Simulation summary

compound  symmetry  system  measured  functional  remark  computed band gap [eV]
K2SrSnS4  I-42m  -  -  HSEsol  -  3.4
KCd2InSe2S2  Fmm2  -  -  rMS-RPBEl  doubtful: it relaxed to a cell whose proportions differ from the given one's by over 8%  1.3
Hf2CoN  Cmcm  uniaxial strain ∥ [010]: -2.4%  -  r2SCAN+rVV10  -  0.0
ZnAg  R-3m  on the lattice of AuAg  unstrained ZnAg (phase not stated): band gap = 0 eV (metallic, no gap)  HISS  -  0.0